Calculations on TiMoCu₂ (space group P4mm, No. 99) with optB88-vdW yield a density of states within about 0.2 eV of the Fermi energy of 1.071 states/eV per atom and a mean magnitude of the group velocity on the Fermi surface of 2.179 10⁵ m/s.